Within r2SCAN+SOC, LaPtGe3 (space group I4mm) (+3% uniaxial strain along [001]) is found to have a density of states within about 0.2 eV of the Fermi level of 0.248 states/eV per atom, an energy relative to the unstrained cell of 6.262 meV/atom and a uniaxial stress, positive in tension of 3.315 GPa.
Within OFR2, ZrAgSn (space group I4mm) is found to have a density of states within about 0.2 eV of the Fermi level of 0.609 states/eV per atom and a mean Fermi velocity of 4.565 10⁵ m/s.
Within MS2, RuB2 (space group Pmmn) (+0.75% shear strain between [001] and [100]) is found to have a density of states within about 0.2 eV of the Fermi level of 0.184 states/eV per atom.
MnAl (space group P4/mmm) (at 5 GPa) was studied in r2SCAN meta-GGA, where its density of states within about 0.2 eV of the Fermi level equals 0.535 states/eV per atom, its mean Fermi velocity equals 5.320 10⁵ m/s, its spin polarisation near the Fermi level equals -33.68 % and its largest spin moment on one atom equals 3.150 μB. When MnAl (τ, P4/mmm) at ambient pressure is measured, the ordered moment is 1.94 μB (for Mn).
La2Cu3Si (space group Pmm2) was studied in N12, where its density of states within about 0.2 eV of the Fermi level equals 0.676 states/eV per atom.
Within HSE06 hybrid DFT, VCu (space group Pm-3m) (on the lattice of VRu) is found to have a density of states within about 0.2 eV of the Fermi level of 0.395 states/eV per atom and a mean Fermi velocity of 2.298 10⁵ m/s.
Within r2SCAN+rVV10+SOC, SnWS4 (space group Cm) is found to have a density of states within about 0.2 eV of the Fermi level of 0.258 states/eV per atom.
Within HSE06 hybrid DFT, Hf2RuAl3 (space group R-3m) is found to have a density of states within about 0.2 eV of the Fermi level of 0.550 states/eV per atom, a shear modulus (Hill average) of 96.90 GPa, a Young's modulus (Hill average) of 240.6 GPa, an elastic constant C11 of 265.0 GPa, an elastic constant C12 of 98.88 GPa and an elastic constant C13 of 91.02 GPa.
Within r2SCAN meta-GGA, Ta3W (space group Cmcm) is found to have a density of states within about 0.2 eV of the Fermi level of 0.976 states/eV per atom.
Within r2SCAN meta-GGA, SrCu2 (space group P6/mmm) is found to have a density of states within about 0.2 eV of the Fermi level of 0.378 states/eV per atom, a mean Fermi velocity of 7.265 10⁵ m/s, a Drude plasma energy (mean over directions) of 5.266 eV, a Drude plasma energy (in the basal plane) of 5.655 eV, a Drude plasma energy (along c) of 4.386 eV and a resistivity times mean free path, ρλ (mean over directions) of 14.33 10⁻¹⁶ Ω m².
PdAu2Sn4 (space group R-3m) (+3% uniaxial strain along [0001]) was studied in DFT-LDA, where its density of states within about 0.2 eV of the Fermi level equals 0.416 states/eV per atom.
Within r2SCAN meta-GGA, SnIrF6 (space group R-3) is found to have a density of states within about 0.2 eV of the Fermi level of 0.559 states/eV per atom, a shear modulus (Hill average) of 15.95 GPa, a Young's modulus (Hill average) of 40.59 GPa, an elastic constant C11 of 42.56 GPa, an elastic constant C12 of 11.75 GPa and an elastic constant C13 of 30.13 GPa.
Within HSE06 hybrid DFT, CaRhNiSi2 (space group I-4m2) (+1.2% uniaxial strain along [110]) is found to have a density of states within about 0.2 eV of the Fermi level of 0.446 states/eV per atom, an energy relative to the unstrained cell of 0.881 meV/atom and a uniaxial stress, positive in tension of 1.313 GPa.
Within r2SCAN+rVV10+SOC, HfSn2 (space group I4/mmm) (on the lattice of NbSn2) is found to have a density of states within about 0.2 eV of the Fermi level of 0.748 states/eV per atom and a mean Fermi velocity of 5.502 10⁵ m/s.
Within revTPSS, LiAgZn2 (space group Fm-3m) is found to have a density of states within about 0.2 eV of the Fermi level of 0.251 states/eV per atom and a mean Fermi velocity of 12.65 10⁵ m/s.
Ga4AlN3Sb2 (space group R3m) was studied in r2SCAN meta-GGA (remark: doubtful), where its density of states within about 0.2 eV of the Fermi level equals 0.147 states/eV per atom.